Simulation summary

hexagonal intermetallic Mg$_3$La$_3$Pt$_2$Pd (P-62m), +0.5% equibiaxial strain in (0001) by DFT (r2SCAN) -> cell parameter a 7.742 Å, unit-cell edge length c 4.116 Å, density ρ 7.665 g/cm3, mean nearest-neighbour distance 2.928 Å, minimum first-shell coordination distance d$_{min}$ of Mg 2.745 Å, longest Mg bond length in the first coordination shell 3.493 Å